Simulation summary

We ran DFT-r2SCAN on LuBi₂O₄I (No. 123) and found that its maximum phonon wavenumber is 578 cm^-1, its phonon band center is 245 cm^-1, its first-moment Debye temperature is 469 K, its widest phononic band gap is 0 cm^-1, its E_ZPE is 45.5 meV per atom and its specific heat cv at 298 K is 0.219 J/(g K).
When Fe₁₄O₁₅ (No. 2) is calculated with r²SCAN+U, the maximum phonon wavenumber is 572 cm^-1, the highest LO phonon frequency at Γ is 560 cm^-1, the phonon band center is 299 cm^-1, the first-moment Debye temperature is 573 K, the widest phononic band gap is 0 cm^-1 and the E_ZPE is 55.6 meV per atom.
When wurtzstannite Cu₂MnGeSe₄ is calculated with DFT-r2SCAN (remark: may be too low, without LO-TO splitting), the maximum phonon wavenumber is 278 cm^-1.
When half-Heusler HfCoBi is calculated with DFT-r2SCAN, the maximum phonon wavenumber is 264 cm^-1, the highest LO phonon frequency at Γ is 264 cm^-1, the phonon band center is 152 cm^-1, the first-moment Debye temperature is 291 K, the widest phononic band gap is 30 cm^-1 and the E_ZPE is 28.2 meV per atom.
We ran r²SCAN+rVV10 on Cs₄RuO₄ (No. 12) and found that its maximum phonon wavenumber is 688 cm^-1, its phonon band center is 203 cm^-1, its first-moment Debye temperature is 390 K, its widest phononic band gap is 69 cm^-1, its E_ZPE is 37.8 meV per atom and its specific heat cv at 298 K is 0.286 J/(g K).
We ran r²SCAN+U on Na₂Ni(SeO₄)₂·2H₂O (No. 2) and found that its maximum phonon wavenumber is 3480 cm^-1, its highest LO phonon frequency at Γ is 3480 cm^-1, its phonon band center is 657 cm^-1, its first-moment Debye temperature is 1260 K, its widest phononic band gap is 1586 cm^-1 and its E_ZPE is 122.1 meV per atom.
When SnS (No. 19) is calculated with r²SCAN+rVV10, the maximum phonon wavenumber is 300 cm^-1, the highest LO phonon frequency at Γ is 300 cm^-1, the phonon band center is 151 cm^-1, the first-moment Debye temperature is 290 K, the widest phononic band gap is 53 cm^-1 and the E_ZPE is 28.1 meV per atom. In the lab, SnS (orthorhombic, Pnma) shows a Debye temperature of 270 K (80 K).
When MnCo₄Ga₅ (No. 123) is calculated with DFT-r2SCAN, the maximum phonon wavenumber is 283 cm^-1, the phonon band center is 188 cm^-1, the first-moment Debye temperature is 360 K, the widest phononic band gap is 0 cm^-1, the E_ZPE is 34.9 meV per atom and the specific heat cv at 298 K is 0.363 J/(g K).
When NiCrV₄O₁₂ (No. 1) is calculated with r²SCAN+U (remark: may be too low, without LO-TO splitting), the maximum phonon wavenumber is 996 cm^-1.
We ran DFT-r2SCAN on Ca₃La₃(BO₃)₅ (No. 186) and found that its maximum phonon wavenumber is 1375 cm^-1, its highest LO phonon frequency at Γ is 1375 cm^-1, its phonon band center is 485 cm^-1, its first-moment Debye temperature is 931 K, its widest phononic band gap is 248 cm^-1 and its E_ZPE is 90.3 meV per atom.
We ran r²SCAN+rVV10 on LiGaI₃ (No. 11) and found that its maximum phonon wavenumber is 283 cm^-1, its phonon band center is 113 cm^-1, its first-moment Debye temperature is 218 K, its widest phononic band gap is 18 cm^-1, its E_ZPE is 21.1 meV per atom and its specific heat cv at 298 K is 0.263 J/(g K).
When KNa2GaO3 (Pnma) is calculated with DFT-r2SCAN, the maximum phonon wavenumber is 762 cm^-1, the highest LO phonon frequency at Γ is 762 cm^-1, the phonon band center is 273 cm^-1, the first-moment Debye temperature is 524 K, the widest phononic band gap is 194 cm^-1 and the E_ZPE is 50.8 meV per atom.
We ran r²SCAN+U on spiroffite-type Co₂Te₃O₈ and found that its maximum phonon wavenumber is 754 cm^-1, its highest LO phonon frequency at Γ is 751 cm^-1, its phonon band center is 335 cm^-1, its first-moment Debye temperature is 643 K, its widest phononic band gap is 12 cm^-1 and its E_ZPE is 62.4 meV per atom.
We ran DFT-r2SCAN on 2H-CuGaO2 (P63/mmc) and found that its maximum phonon wavenumber is 767 cm^-1, its phonon band center is 350 cm^-1, its first-moment Debye temperature is 672 K, its widest phononic band gap is 60 cm^-1, its E_ZPE is 65.2 meV per atom and its specific heat cv at 298 K is 0.464 J/(g K).
When Mn2IrS4 (P4122) is calculated with DFT-r2SCAN (remark: may be too low, without LO-TO splitting), the maximum phonon wavenumber is 395 cm^-1.
When Cd₂ZnSe₂S (No. 36) is calculated with r²SCAN+rVV10, the maximum phonon wavenumber is 322 cm^-1, the highest LO phonon frequency at Γ is 322 cm^-1, the phonon band center is 152 cm^-1, the first-moment Debye temperature is 291 K, the widest phononic band gap is 38 cm^-1 and the E_ZPE is 28.2 meV per atom.
We ran r²SCAN+rVV10 on Ag2ZnSiTe4 (I-4) and found that its maximum phonon wavenumber is 355 cm^-1, its highest LO phonon frequency at Γ is 347 cm^-1, its phonon band center is 132 cm^-1, its first-moment Debye temperature is 253 K, its widest phononic band gap is 147 cm^-1 and its E_ZPE is 24.6 meV per atom.
We ran r²SCAN+rVV10 on Ba₂Bi₂O₂Se₃ (No. 12) and found that its maximum phonon wavenumber is 569 cm^-1, its highest LO phonon frequency at Γ is 569 cm^-1, its phonon band center is 157 cm^-1, its first-moment Debye temperature is 302 K, its widest phononic band gap is 168 cm^-1 and its E_ZPE is 29.3 meV per atom.
When Nd₃S₄ (No. 220) is calculated with DFT-r2SCAN, the maximum phonon wavenumber is 287 cm^-1.
When t-CPPD (Ca₂P₂O₇·2H₂O) is calculated with DFT-r2SCAN, the maximum phonon wavenumber is 3495 cm^-1, the phonon band center is 758 cm^-1, the first-moment Debye temperature is 1454 K, the widest phononic band gap is 1595 cm^-1, the E_ZPE is 140.9 meV per atom and the specific heat cv at 298 K is 0.850 J/(g K).
We ran r²SCAN+rVV10 on InGaAsP (No. 160) and found that its maximum phonon wavenumber is 343 cm^-1, its highest LO phonon frequency at Γ is 342 cm^-1, its phonon band center is 191 cm^-1, its first-moment Debye temperature is 366 K, its widest phononic band gap is 23 cm^-1 and its E_ZPE is 35.5 meV per atom.
We ran r²SCAN+rVV10 on InPSe₂S₂ (No. 1) and found that its maximum phonon wavenumber is 555 cm^-1, its highest LO phonon frequency at Γ is 552 cm^-1, its phonon band center is 213 cm^-1, its first-moment Debye temperature is 408 K, its widest phononic band gap is 83 cm^-1 and its E_ZPE is 39.6 meV per atom.
When rutile MgF₂ (No. 136) is calculated with DFT-r2SCAN, the maximum phonon wavenumber is 623 cm^-1, the highest LO phonon frequency at Γ is 623 cm^-1, the phonon band center is 327 cm^-1, the first-moment Debye temperature is 626 K, the widest phononic band gap is 0 cm^-1 and the E_ZPE is 60.7 meV per atom. Experimentally, it has a Debye temperature of 602 K (rutile, from elastic constants).
We ran DFT-r2SCAN on scheelite-type CaMoO4 (I41/a) and found that its maximum phonon wavenumber is 916 cm^-1, its highest LO phonon frequency at Γ is 916 cm^-1, its phonon band center is 377 cm^-1, its first-moment Debye temperature is 722 K, its widest phononic band gap is 330 cm^-1 and its E_ZPE is 70.0 meV per atom. As measured, CaMoO4 (I41/a) has a Debye temperature of 432.8 K (298 K, from elastic constants, Hill average from single-crystal elastic constants, ultrasonic pulse).